DFT results

We ran r2SCAN+U on Cs$_{3}$Sr$_{2}$UO$_{6}$ (cesium strontium uranium oxide) [C2/m] and found that its electron density of states mass is 1.3 m_e, its effective density of conduction states at 300 K is 3.8e+19 per cm³, its distance to the next conduction band of its spin is 0.51 eV, its distance to the conduction bottom of the other spin is 0.01 eV, its hole density of states mass is 23 m_e and its effective density of valence states at 300 K is 2.7e+21 per cm³. We ran DFT (r2SCAN) on Cs2PuO3 [Cmc21] and found that its electron density of states mass is 23 m_e, its effective density of conduction states at 300 K is 2.7e+21 per cm³, its distance to the next conduction band of its spin is 0.19 eV, its distance to the conduction bottom of the other spin is 0.00 eV, its hole mass is 4.8 m_e and its hole density of states mass is 11 m_e. When Na3UV2S6 [C2/m] is calculated with DFT (r2SCAN), the electron density of states mass is 6.0 m_e, the effective density of conduction states at 300 K is 3.7e+20 per cm³, the distance to the next conduction band of its spin is 0.00 eV, the distance to the conduction bottom of the other spin is 0.59 eV, the hole mass is 3.2 m_e and the hole density of states mass is 4.5 m_e. We ran DFT (r2SCAN) on NaAsS$_{2}$ [P2$_{1}$/c] and found that its electron density of states mass is 0.90 m_e, its effective density of conduction states at 300 K is 2.1e+19 per cm³, its distance to the next conduction band is 1.41 eV, its hole mass is 1.9 m_e, its hole density of states mass is 2.3 m_e and its effective density of valence states at 300 K is 8.7e+19 per cm³. We ran DFT (r2SCAN) on NaLiPuO$_{3}$ (sodium lithium plutonium oxide) [P2$_{1}$/m] and found that its electron density of states mass is 13 m_e, its effective density of conduction states at 300 K is 1.2e+21 per cm³, its distance to the next conduction band of its spin is 0.00 eV, its distance to the conduction bottom of the other spin is 1.11 eV, its hole mass is 2.4 m_e and its hole density of states mass is 5.2 m_e. When AgMgRuF6 [P-31c] is calculated with DFT (r2SCAN), the electron density of states mass is 10 m_e, the effective density of conduction states at 300 K is 8.4e+20 per cm³, the distance to the next conduction band of its spin is 0.00 eV, the distance to the conduction bottom of the other spin is 1.38 eV, the hole mass is 9.6 m_e and the hole density of states mass is 9.4 m_e. We ran DFT (r2SCAN) on ScMg$_{2}$SbO$_{6}$ [R3] and found that its electron density of states mass is 0.53 m_e, its effective density of conduction states at 300 K is 9.6e+18 per cm³, its distance to the next conduction band is 1.39 eV, its hole mass is 5.0 m_e, its hole density of states mass is 14 m_e and its effective density of valence states at 300 K is 1.4e+21 per cm³. When AgPO3 [Pnma] is calculated with DFT (r2SCAN), the electron density of states mass is 0.62 m_e, the effective density of conduction states at 300 K is 1.2e+19 per cm³, the distance to the next conduction band is 1.29 eV, the hole mass is 1.7 m_e, the hole density of states mass is 2.0 m_e and the effective density of valence states at 300 K is 6.9e+19 per cm³. When Rb$_{3}$Br$_{2}$Cl [Immm] is calculated with r2SCAN+rVV10, the electron density of states mass is 0.39 m_e, the effective density of conduction states at 300 K is 6.2e+18 per cm³, the distance to the next conduction band is 1.82 eV, the hole mass is 3.6 m_e, the hole density of states mass is 5.9 m_e and the effective density of valence states at 300 K is 3.6e+20 per cm³. We ran r2SCAN+rVV10 on triclinic C14H11CdClN4S [P-1] and found that its electron density of states mass is 7.4 m_e, its effective density of conduction states at 300 K is 5.1e+20 per cm³, its distance to the next conduction band is 0.01 eV, its hole mass is 6.7 m_e, its hole density of states mass is 5.0 m_e and its effective density of valence states at 300 K is 2.8e+20 per cm³. We ran DFT (r2SCAN) on BaCuP (barium copper phosphide) [P2$_{1}$3] and found that its electron density of states mass is 2.5 m_e, its effective density of conduction states at 300 K is 1e+20 per cm³, its distance to the next conduction band is 0.00 eV, its hole mass is 1.2 m_e, its hole density of states mass is 5.9 m_e and its effective density of valence states at 300 K is 3.6e+20 per cm³. When Ca$_{2}$TiVO$_{6}$ (calcium titanium vanadium oxide) [P2$_{1}$/m] is calculated with r2SCAN+U, the electron density of states mass is 1.2 m_e, the effective density of conduction states at 300 K is 3.3e+19 per cm³, the distance to the next conduction band of its spin is 0.06 eV, the hole mass is 6.1 m_e, the hole density of states mass is 9.9 m_e and the effective density of valence states at 300 K is 7.8e+20 per cm³.